We ran GGA-PBEsol on LaIrSi₃ (space group #107) and found that its square-wire resistivity ρ (w = 8 nm, T = 300 K) is 45.5 μΩ-cm.
When antiperovskite Sc₃InN is calculated with GGA-PBEsol, the square-wire resistivity ρ (w = 8 nm, T = 300 K) is 44.5 μΩ-cm.
When CaCu5-type SrPt₅ is calculated with GGA-PBEsol, the square-wire resistivity ρ (w = 8 nm, T = 300 K) is 17.1 μΩ-cm.
When YMgHg₂ (space group #225) is calculated with GGA-PBEsol, the square-wire resistivity ρ (w = 8 nm, T = 300 K) is 21.6 μΩ-cm.
We ran GGA-PBEsol on Ba₂P (space group #166) and found that its square-wire resistivity ρ (w = 8 nm, T = 300 K) is 58.2 μΩ-cm.
We ran GGA-PBEsol on TaAu₂ (space group #191) and found that its square-wire resistivity ρ (w = 8 nm, T = 300 K) is 9.1 μΩ-cm.
We ran GGA-PBEsol on KHf₃P₄ (space group #166) and found that its square-wire resistivity ρ (w = 8 nm, T = 300 K) is 73.2 μΩ-cm.
When CsPt₄P₂ (space group #65) is calculated with GGA-PBEsol, the square-wire resistivity ρ (w = 8 nm, T = 300 K) is 45.9 μΩ-cm.
When Y₃GaBr₃ (space group #221) is calculated with GGA-PBEsol, the square-wire resistivity ρ (w = 8 nm, T = 300 K) is 76.2 μΩ-cm.
We ran GGA-PBEsol on LiAuSn (space group P63/mmc) and found that its square-wire resistivity ρ (w = 8 nm, T = 300 K) is 19.5 μΩ-cm.
When LiBaAuSbAs (space group #129) is calculated with GGA-PBEsol, the square-wire resistivity ρ (w = 8 nm, T = 300 K) is 45.6 μΩ-cm.
When Th₃OsIr₂Sn₃ (space group #189) is calculated with GGA-PBEsol, the square-wire resistivity ρ (w = 8 nm, T = 300 K) is 55.4 μΩ-cm.
We ran GGA-PBEsol on LaAu (space group #62) and found that its square-wire resistivity ρ (w = 8 nm, T = 300 K) is 79.3 μΩ-cm.
When CaNiAsH₂ (space group #187) is calculated with GGA-PBEsol, the square-wire resistivity ρ (w = 8 nm, T = 300 K) is 29.8 μΩ-cm.
We ran GGA-PBEsol on Sc3N2S (space group P-3m1) and found that its square-wire resistivity ρ (w = 8 nm, T = 300 K) is 25.0 μΩ-cm.
When PtGa (space group P213) is calculated with GGA-PBEsol, the square-wire resistivity ρ (w = 8 nm, T = 300 K) is 63.7 μΩ-cm.
We ran GGA-PBEsol on ScNi₂Si₂ (space group #139) and found that its square-wire resistivity ρ (w = 8 nm, T = 300 K) is 17.3 μΩ-cm.
When Nb₂GaSb₃ (space group #115) is calculated with GGA-PBEsol, the square-wire resistivity ρ (w = 8 nm, T = 300 K) is 99.3 μΩ-cm.
When SrIrAs (space group #198) is calculated with GGA-PBEsol, the square-wire resistivity ρ (w = 8 nm, T = 300 K) is 78.5 μΩ-cm.
When L12 LaPd3 (space group Pm-3m) is calculated with GGA-PBEsol, the square-wire resistivity ρ (w = 8 nm, T = 300 K) is 16.5 μΩ-cm.
We ran GGA-PBEsol on ZrGe (space group #63) and found that its square-wire resistivity ρ (w = 8 nm, T = 300 K) is 43.2 μΩ-cm.
When CuIn (space group #191) is calculated with GGA-PBEsol, the square-wire resistivity ρ (w = 8 nm, T = 300 K) is 17.1 μΩ-cm.
When PdTe (space group R-3m) is calculated with GGA-PBEsol, the square-wire resistivity ρ (w = 8 nm, T = 300 K) is 26.9 μΩ-cm.
When Hf₂CSe MAX phase is calculated with GGA-PBEsol, the square-wire resistivity ρ (w = 8 nm, T = 300 K) is 41.1 μΩ-cm.